Simulation summary

formula	symmetry	case	theory	volume per atom [A^3/atom]
HfZrSe4	I-4m2	-	PBEsol	25.3
MgCdSn2O6	R3	-	SevenNet-l3i5+D3(BJ) (machine-learned potential)	12.3
NaAlNb2O6	P4/mmm	-	MACE-MPA-0 (machine-learned potential)	13.1
NiZnSn2	P-3m1	(0001) biaxial strain, ε = -3%	PBE	19.0
BaSn2PAs	P4mm	-	PET-OMAD-S (machine-learned potential)	33.3
HfSnO4	Cmmm	+0.8% biaxial strain in the (100) plane	AM05	12.7
Ni2MnGa	I4/mmm	uniaxial strain ∥ [100]: +3%	PBEsol	11.7
Si4Ge3C	P-43m	uniaxial strain ∥ [111]: -0.5%	PBE	18.5